DFT results

r2SCAN run on monoclinic Nd₂Tb₄O₈(O₂) (space group P2/m, No. 10) finished: V/N = 14.1 Å^3/atom